First-principles data

[SevenNet-l3i5 (machine-learned potential)] CaAu (Cmcm): lowest optical phonon at the zone centre (negative if imaginary) = 53.40 cm⁻¹
[r2SCAN] Ba4BiTe2Br (I4/mmm): lowest optical phonon at the zone centre (negative if imaginary) = 40.73 cm⁻¹
[rigid-ion Morse (force field)] Zn₂GeO₄ (I4̄2m) (remark: doubtful: it relaxed to a cell whose proportions differ from the given one's by over 8%): lowest optical phonon at the zone centre (negative if imaginary) = 190.6 cm⁻¹
[r2SCAN] BaTaNbO6 (Cm), +1.5% uniaxial strain along [001]: lowest optical phonon at the zone centre (negative if imaginary) = 82.42 cm⁻¹, mean electronic relative permittivity = 3.753, long-wavelength refractive index (mean over directions) = 1.937
[PBEsol] ordered Sr₀.₅Ca₀.₅O₂ (C2): lowest optical phonon at the zone centre (negative if imaginary) = 130.7 cm⁻¹, mean electronic relative permittivity = 3.439, long-wavelength refractive index (mean over directions) = 1.854
[B3LYP] Ga₃AlP₂Sb₂ (Cmm2), [001] axis strained uniaxially by +4.5%: lowest optical phonon at the zone centre (negative if imaginary) = 78.48 cm⁻¹
[PBEsol] Cs₂AuCdI (P4/nmm), under 2 GPa: lowest optical phonon at the zone centre (negative if imaginary) = 12.03 cm⁻¹
[PBEsol+D3(BJ)] Li₂HgBr₄ (I4̄2m), under 0.5 GPa: lowest optical phonon at the zone centre (negative if imaginary) = 41.36 cm⁻¹, mean electronic relative permittivity = 4.043, long-wavelength refractive index (mean over directions) = 2.011, birefringence (extraordinary less ordinary index) = -0.059
[HSE06] Ti3TaSn2 (P-3m1): lowest optical phonon at the zone centre (negative if imaginary) = 94.99 cm⁻¹
[HSE06] Y2PtP (Amm2): lowest optical phonon at the zone centre (negative if imaginary) = 108.1 cm⁻¹
[r2SCAN] Hf₂NbRh₆Zn₃ (Immm), [010] axis strained uniaxially by -2.25%: lowest optical phonon at the zone centre (negative if imaginary) = 70.53 cm⁻¹
[PET-OMAD-S (machine-learned potential)] ordered Ge₀.₄Sn₀.₆ (R3m), +3% (0001) biaxial strain: lowest optical phonon at the zone centre (negative if imaginary) = 26.78 cm⁻¹